Computed values

Within DFT (r2SCAN), Mg2Pt9Sn (P4/mmm) (remark: metallic, and in good metals electrons carry most of the heat) is found to have a bulk over shear modulus of 2.66, a longitudinal sound speed of 4.31 km/s, a transverse sound speed of 2.15 km/s, a mean sound speed of 2.42 km/s, a Debye temperature of 288 K and a minimum lattice thermal conductivity of 0.77 W/(m K).

Within DFT (r2SCAN), Ca2Fe2Co3C4 (Fmmm, no. 69) is found to have an interband ε2 (0.5 eV) of 15, an interband ε2 (0.75 eV) of 16, an interband ε2 (1 eV) of 25, an interband ε2 (1.25 eV) of 26, an interband ε2 (1.5 eV) of 23 and an interband ε2 (2 eV) of 21.

W2RuB2 (P4/mnc, no. 128) was studied in DFT (r2SCAN), where its field gradient Vzz (W) equals -7.84 ×10²¹ V/m², its field gradient's asymmetry (W) equals 0.43, its field gradient Vzz (Ru) equals -0.31 ×10²¹ V/m², its field gradient's asymmetry (Ru) equals 0.00, its quadrupole coupling size (Ru) equals 3.45 MHz and its highest NQR line (Ru) equals 1.03 MHz.

Na2BaSnTe4 (I-42m, no. 121) was studied in r²SCAN+rVV10, where its energy above hull equals 0.0 meV/atom, its cohesive energy equals 3.31 eV/atom, its density equals 5.06 g/cm³ and its formation energy with spin-orbit coupling equals -1.055 eV/atom.

CoMo2Sb2O10 (C2/c) was studied in r²SCAN+U, where its field gradient Vzz (Co) equals 8.83 ×10²¹ V/m², its field gradient's asymmetry (Co) equals 0.70, its quadrupole coupling size (Co) equals 89.7 MHz, its highest NQR line (Co) equals 18.2 MHz, its field gradient Vzz (Mo) equals 8.87 ×10²¹ V/m² and its field gradient's asymmetry (Mo) equals 0.76.

FeNi2Pt6 (P4_2/mnm, no. 136) was studied in DFT (r2SCAN), where its volume equals 14.1 Å³/atom.

Within r²SCAN+U, Cs2VF4 (I4/mmm) is found to have an electron effective mass of 0.47 m_e.

Y3Mg2Cu7 (R-3m, no. 166) was studied in DFT (r2SCAN), where its field gradient Vzz (Mg) equals -0.62 ×10²¹ V/m², its field gradient's asymmetry (Mg) equals 0.00, its quadrupole coupling size (Mg) equals 2.96 MHz and its highest NQR line (Mg) equals 0.889 MHz.

Within DFT (r2SCAN), Mg12InSn3 (P4/mmm, no. 123) is found to have a bulk modulus of 47 GPa.

Within DFT (r2SCAN), La2RuRhB2N2 (P-4m2, no. 115) is found to have a quadrupole coupling size (Ru) of 140 MHz, a highest NQR line (Ru) of 42.0 MHz, a field gradient Vzz (Rh) of 15.5 ×10²¹ V/m², a field gradient's asymmetry (Rh) of 0.00, a field gradient Vzz (B) of -1.45 ×10²¹ V/m² and a field gradient's asymmetry (B) of 0.24.

Within GW (G₀W₀@r²SCAN), Mn3WO6 (R-3, no. 148) is found to have a calculated least direct gap of 2.66 eV, a calculated band gap with spin-orbit coupling of 2.40 eV, a distance between the two spins' valence tops of 0.13 eV, a distance between the two spins' conduction bottoms of 0.04 eV, a quasiparticle weight at valence top of 0.71 and a quasiparticle weight at conduction bottom of 0.73.

Y3RhPd2In2Sn (Amm2) was studied in DFT (r2SCAN), where its interband ε2 (0.5 eV) equals 33, its interband ε2 (0.75 eV) equals 30, its interband ε2 (1 eV) equals 28, its interband ε2 (1.25 eV) equals 19, its interband ε2 (1.5 eV) equals 17 and its interband ε2 (2 eV) equals 17.